Calculated properties

Within r²SCAN, the (001) surface of CoNi3 (Pmmm) (ending in half a plane of Ni over Ni and Co) is found to have a surface energy of 2.54 J/m².
Within r²SCAN+rVV10, the (001) surface of BaSe3 (P-42_1m) (terminated by 2 Se, with Se beneath) is found to have a surface energy of 0.54 J/m².